Simulation summary

## HfO2 (amorphous, 6.7 surface OH per nm²), F atom (in C5HF6O2; bonded to C; one of 6 alike) of reacted hexafluoroacetylacetone (enol) (split into C5HF6O2 (on Hf) and H (on O)), at a coverage of 0.84/nm²
PBEsol ΔSCF on r2SCAN+rVV10 geometries results
remark: not checked against measurements; one small patch, and a learned potential made the glass; other products may be lower
F 1s binding energy shift with respect to F bonded to C in Hhfac vapor, average of 6 like atoms: -1.81 eV

## molybdenum (Mo) [#229], interstitial B paired with Cu substituting for Mo, supercell: 108 sites, separation: 1.87 Å, shared host neighbors: none, Mo neighbors of B: 5
DFT-r2SCAN results
closest B-Mo contact: 2.09 Å

## WO2Cl2* dissociation into WOCl2* and O* on the Si-terminated (112) surface of tetragonal WSi2 with 18.5 preadsorbed W atoms per nm², lateral cell area: 1.24 nm²
r2SCAN+rVV10//rev-vdW-DF2 results
remark: the same calculation in rev-vdW-DF2 missed its lab check on clean surfaces' barriers; the surface itself rearranges; an adsorbed state may be short-lived; it may split as it lands; the barrier may be too high, as the path starts above the reactants' lowest state; the layer is metastable; only an estimate, as no saddle converged; further bonds break past the saddle
reaction barrier measured from the adsorbed reactant: 1.17 eV

## α-aluminium oxide, Ta at an interstitial site (Ta_i), +1 charge state, S = 1, near-S6 symmetry
DFT-HSE06 results
total net spin on aluminum atoms: 0.13 electrons
total net spin on oxygen atoms: 0.55 electrons
total net spin on tantalum atoms: 1.31 electrons

## Sn(NMe2)4 adsorbed on a free monolayer of WS2, undissociated, 0.72 molecules/nm²
HSE06-D3//r2SCAN+rVV10 results
remark: not checked against measurements
binding energy to the surface (negative if bound): -1.10 eV

## 6-atom niobium cluster on the (110) surface of tantalum, adsorption only, no surface reaction
DFT-PBEsol results
remark: the same calculation in r2SCAN+rVV10 missed its lab check
E(heaped or upright) − E(flat-lying): 0.63 eV

## α-cristobalite SiO2(101) with 4.9 single silanols per nm², band of the O-H stretch of hydrogen-bonded OH bonded to Si (the lower in wavenumber of 2 such; one mode per cell) at the reacting site after the step O-SiMe3* + SiH2(NEt2)2 → O-SiH2(NEt2)* + SiMe3(NEt2) (earlier: SiMe3(NMe2) binds at O-H and loses NMe2 as HNMe2), 1.6 nm² cell
DFT-PBEsol results
remark: the product may have lower forms
average length of the stretching bonds: 1.041 Å

## O_i in a-In-Ga-Zn-O (In:Ga:Zn = 2:1:2), where the defect of charge 0 is a peroxide species, first O coordinated to Zn at 1.95 Å and In at 2.14 Å, second to In at 2.17 and 2.34 Å
HSE06 (relaxed in HSE06) results
remark: a learned potential made the glass; not checked against measurements, and a related check on crystals missed; the RPA puts such levels lower in energy; one site in one model
(2-/0) thermodynamic transition level below the conduction band edge: 0.65 eV

## beta-gallia, C-C pair (C_O–C_O), charge +1, spin 1/2, on the O site with 3 Ga at a mean 1.91 Å and the O site with 3 Ga at a mean 1.91 Å, about Ci symmetry, nucleus: O with 3 Ga at 1.81 to 1.95 Å, 3.36 Å from the atom with the most spin, mean of 2 alike
DFT-HSE06 results
¹⁷O isotropic hyperfine coupling constant: -8.61 MHz
anisotropic ¹⁷O hyperfine coupling constant b (A∥ = a + 2b): -2.80 MHz
nuclear quadrupole coupling constant of ¹⁷O: 6.77 MHz
nuclear quadrupole coupling asymmetry η: 0.07
atomic spin population (Voronoi partitioning): 0.015 electrons
spin-up minus spin-down s occupation in the atom's PAW sphere: 0.001 electrons

## clean (001) face of TiSi2 in the C54 structure, intact adsorbed Zr(NMe2)4, at a coverage of 0.64/nm²
r2SCAN on r2SCAN+rVV10 geometries results
remark: the thin slab distorts; the surface is metastable, as it has a lower form; a bond of the surface opens
work function (WF) of the surface with the adsorbed species: 3.11 eV

## gallium(III) nitride (GaN), In-Mn pair (In_Ga–Mn_Ga), charge +1, spin 3/2, about C1 symmetry, nucleus: Mn with 4 N at 1.86 to 1.93 Å, part of the defect and with the most spin
DD-PBE0 on HSE06 geometries results
remark: not checked against measurements
nuclear quadrupole coupling constant of ⁵⁵Mn: -53.1 MHz

## aluminum nitride (AlN), Ga-Ge pair (Ga_Al–Ge_Al), charge 0, spin 1/2, about Cs symmetry, nucleus: N with 4 Al at 1.88 to 1.89 Å, 4.8 Å from the atom with the most spin
DD-PBE0 on HSE06 geometries results
remark: this charge is never the stable one; rough, as it's sensitive to the k-mesh
isotropic hyperfine parameter A_iso of ¹⁴N: 8.74 MHz
¹⁴N anisotropic hyperfine constant b (A∥ = a + 2b): 0.32 MHz

## amorphous ZrSiO4, one N2 molecule, at one cell's lowest site, centred 2.71 Å from the nearest atom of the undisturbed glass, closest contact N to Zr 2.51 Å, at rest
r2SCAN+rVV10 results
remark: a learned potential made the glass; bonds of the glass change
net charge of the molecule from Bader analysis: -0.02 e
intramolecular bond distance: 1.110 Å
largest atomic displacement u_max (glass atoms only): 0.72 Å
glass deformation energy E_def: 0.23 eV
residual strain energy after gas removal: 0.05 eV

## a-Si3N4 with 4.3 NH2/nm² and 4.3 NH/nm², etch step (*N)2(*NH)Si(NH2) + HF(g) + NH3(g) → (*N)2(*NH)SiF + NH3(g) + NH3(g) (HF replacing NH2, with NH3 as the proton's relay), reacting Si initially has N nearest neighbors at 1.71, 1.71, 1.81 and 1.85 Å and loses its bond to the one at 1.71 Å, 1.16 nm² cell
r2SCAN+rVV10 results
remark: its edge-sharing tetrahedra may be unusually reactive; one patch of a glass that a learned potential made; one site of one small amorphous model; the surface is metastable, as it has a lower form
ZPE contribution to the overall reaction energy (reactants and products both separated): 0.02 eV

## the aqueous cleavage of the Si-Si bond of Si(SiH3)(OH)2-SiH3 (a cluster model of silicon) by OH⁻, 2 further explicit waters, etchant at 1 mol/L, associative path
LC-ωPBE-D3(BJ)/SMD//B3LYP-D4 results
remark: this method missed its lab check
relative Gibbs energy of the pre-reactive complex (25 °C, separated reactants as zero): -19.4 kJ mol⁻¹
activation free energy from the separated reactants to the first transition state (Si–O bond formation) at 25 °C: 26.4 kJ mol⁻¹
Gibbs free energy at 25 °C of adduct intermediate Int1 referenced to the infinitely separated reactants: 9.0 kJ mol⁻¹
ΔG(TS2, Si–Si cleavage) vs. separated reactants at 25 °C: 21.6 kJ mol⁻¹
second-intermediate free energy referenced to the free reactants (bond broken, entering group bonded to the centre, 25 °C): -7.1 kJ mol⁻¹
ΔG‡ for H transfer via TS3 measured from the separated reactants at 25 °C: -11.3 kJ mol⁻¹

## O_i near the SiO2/4H-SiC(11-20) interface, 1.1 Å into the 4H-SiC from interface 2, bonded to 2 Si at charge 0, bonded to 2 Si at charge -2
DFT-HSE06 results
remark: one site in one model; the defect moves or rebonds away from this site
spin-only total magnetic moment of the supercell, charge state 0: 0.00 Bohr magnetons
O–Si bond length, the shortest bond of the O atom, in charge state 0: 1.617 Å
IAO charge on the oxygen atom (q = 0): -0.89 e